Simulation summary

formula; case; method; remark; avg. W-Ta bond length, deposit–substrate [angstrom]
bcc W(100) with a single Ta adatom per supercell; 161 Å² surface supercell; r²SCAN; the bare face reconstructs in this cell; 2.72